Computed values

We ran r2SCAN ΔSCF on As on B's site next to interstitial H in cubic BAs (F-43m) (charge +1, atom: B with 4 As at 2.06 to 2.08 Å, 3.4 Å from the defect) (remark: such values missed their lab check, which had only other elements; one k-point can split like atoms by about 0.3 eV) and found that its B 1s XPS chemical shift relative to the defect-free host is 0.48 eV, its B 1s initial-state CLS vs. defect-free bulk is 0.49 eV and its ΔE$_B$(B 1s) due to final-state effects (vs. the pristine host) is -0.01 eV.

We ran HSE06 ΔSCF on r2SCAN geometries on the Be-B pair ($\mathrm{Be_{B}}$–$\mathrm{B_{N}}$) in h-BN (P6$_3$/mmc) (at the measured lattice, charge +3, atom: B with 3 N at 1.50 to 1.54 Å and 1 Be at 2.00 Å, part of the defect) (remark: such values missed their lab check, which had only other elements) and found that its B 1s XPS chemical shift relative to the defect-free host is 4.92 eV.

When a B atom (in B2H5; bonded to 3 H and B, and to 3 Cu of the surface) of the adsorbed product of the step B2H6 → H* + B2H5* (B2H6 dissociates at its B-H bond) on bare Cu(111) (coverage 1.14 per nm²) is calculated with r2SCAN ΔSCF on r2SCAN+rVV10 geometries (remark: not checked against measurements; the product may have lower forms), the B 1s CLS (reference: B bonded to 4 H and B in B$_2$H$_6$ gas, adsorbate-free surface WF added) is -2.39 eV, the initial-state contribution to the B 1s core-level shift relative to B bonded to 4 H and B in gas-phase B$_2$H$_6$ (work function of the adsorbate-free surface added) is 1.46 eV and the screening contribution to the B 1s binding energy shift with respect to B bound to 4 H and B in gaseous B$_2$H$_6$ (adsorbate-free surface work function added) is -3.85 eV.

We ran r2SCAN ΔSCF on the F-B pair ($\mathrm{F_{O}}$–$\mathrm{B_{Si}}$) in zircon-type HfSiO$_4$ (charge 0, atom: B with 3 O at 1.39 to 1.40 Å, part of the defect) (remark: such values missed their lab check, which had only other elements) and found that its ΔE$_B$(B 1s) relative to B_Si (q = -1) is 0.46 eV, its initial-state contribution to the B 1s core-level shift relative to substitutional B on the Si site in charge state -1 is 0.28 eV and its B 1s XPS shift due to final-state effects (referenced to boron substituting for silicon in the -1 charge state) is 0.18 eV.

When a B atom (bonded to 3 Cl, and to O of the surface) of intact adsorbed BCl3 on amorphous HfO2 with 6.7 F per nm² (coverage 0.84 per nm²) is calculated with HSE06 ΔSCF on r2SCAN+rVV10 geometries (remark: not checked against measurements; one small patch, and a learned potential made the glass; the surface is metastable, as it has a lower form), the ΔBE(B 1s) vs. gas-phase BCl$_3$ (reference B bonded to 3 Cl) is -1.45 eV.

When the Sb-B pair ($\mathrm{Sb_{Ge}}$–$\mathrm{B_{Ge}}$) in diamond-cubic Ge (at the measured lattice, charge 0, atom: B with 3 Ge at 2.14 Å and 1 Sb at 2.33 Å, part of the defect) is calculated with HSE06 ΔSCF on r2SCAN geometries (remark: such values missed their lab check, which had only other elements; one k-point can split like atoms by about 0.3 eV), the ΔE$_B$(B 1s) relative to B_Ge (q = -1) is 0.46 eV.

We ran HSE06 ΔSCF on r2SCAN+rVV10 geometries on a B atom (in BCl2; bonded to 2 Cl, and to Si of the surface) of the adsorbed product of the step Si-H* + BCl3 → Si-BCl2* + HCl on Si$_{0.5}$Ge$_{0.5}$(100)-(2×1):H with one H per dimer atom (areal coverage of 0.82 per square nanometer) (remark: not checked against measurements; one random arrangement of the alloy; the product may have lower forms; less sure, as electrons probably drifted into a level that the hole pulls down) and found that its ΔBE(B 1s) vs. gas-phase BCl$_3$ (reference B bonded to 3 Cl) is -4.22 eV.

When a B atom (in B2H6; bonded to 3 H, and to N of the surface) of reacted B2H6 (rearranged) on clean (10$\bar{1}$0) surface of GaN (areal coverage of 1.01 per square nanometer) is calculated with PBEsol ΔSCF on r2SCAN+rVV10 geometries (remark: not checked against measurements; other products may be lower), the B 1s binding energy minus that of B bonded to 4 H and B in gaseous B$_2$H$_6$ is -2.27 eV.